We ran r2SCAN+rVV10 on BF3 adsorbed on bare Al(111) (coverage 0.91 per nm², intact) and found that its adsorption-induced work function change is -0.02 eV.

We ran rev-vdW-DF2 on Mo(PhEt)2 adsorbed on Mo(110) precovered with 4.6 NH per nm² (1.75 nm² cell, PhEt: ethylbenzene) and found that its work function change upon adsorption, ΔΦ is -0.41 eV.